First-principles data

Formula  Space group  System  Functional  Result
Na2CrAs2  I-42d  -  r2SCAN  V/N 23 Å3/atom
CaMn2O4  I41/amd  start: r²SCAN  G0W0@r2SCAN  r2SCAN+G0W0 band gap 2.95 eV; minimum spin-conserving direct band gap (r2SCAN+G0W0) 3.05 eV; exchange splitting of the conduction band minimum from G0W0 on top of r2SCAN 0.00 eV; spin splitting ΔE_VBM (G₀W₀/r²SCAN) 0.00 eV
Cs7Th6Br6Cl25  R-3  -  r2SCAN+rVV10  V/N 30 Å3/atom
MoCr2Si6  I4/mmm  -  HSE06  calculated band gap E_g 0.0 eV